Simulation summary

* ordered Sn0.5Si0.5C (P3m1), Bi on the Sn site (site 3 of 3), 16.7% Bi doping: PBE lattice parameter a 3.349 Å, unit-cell edge length c 17.30 Å, average distance from the dopant site to its 4 nearest neighbors 2.525 Å, relative variation of the volume per atom 4.733 %
* Na2Al2SiGe (P4mm), Ti on the Na site (next to 4 Al, 4 Ge, 4 Na and 1 Si), 1 in every 8 substituted: PBE lattice parameter a 4.163 Å, unit-cell edge length c 7.399 Å, average distance from the dopant site to its 13 nearest neighbors 3.234 Å, relative variation of the volume per atom -0.119 %
* KCo2In9 (P6/mmm), Fe on the Co site, 1 in every 4 substituted: PBEsol lattice parameter a 8.731 Å, unit-cell edge length c 4.189 Å, average distance from the dopant site to its 9 nearest neighbors 2.713 Å, relative variation of the volume per atom 0.399 %
* ZrGeSi (Fdd2): PBE lattice parameter a 5.201 Å, lattice constant b 9.115 Å, unit-cell edge length c 8.843 Å, calculated density 6.082 g/cm^3, mean nearest-neighbour distance 2.707 Å, minimum distance between any two atoms 2.690 Å
* In2GaSe4, sheet: PBEsol lattice parameter a 4.068 Å, thickness between the outermost atoms 10.18 Å
* GeSi2O6 (C2): PBEsol lattice parameter a 8.643 Å, lattice constant b 4.912 Å, unit-cell edge length c 5.499 Å
* Cs2SiAs2 (Ibam), Sn substituting for As, 12.5% Sn: PBEsol lattice parameter a 7.596 Å, lattice constant b 14.59 Å, unit-cell edge length c 6.501 Å, average distance from the dopant site to its 2 nearest neighbors 2.630 Å, relative variation of the volume per atom 3.163 %
* Au3CuSn4 (C2/m): PBE lattice parameter a 13.31 Å, lattice constant b 4.388 Å, unit-cell edge length c 7.542 Å, calculated density 10.32 g/cm^3, mean nearest-neighbour distance 2.764 Å, conventional unit cell angle β 124.4 °